{"formula": "cubic perovskite NbSrO₃", "xc": "MACE-MPA-0 (machine-learned potential)", "remark": "without LO-TO splitting", "top zone-centre optical mode [cm⁻¹]": 538}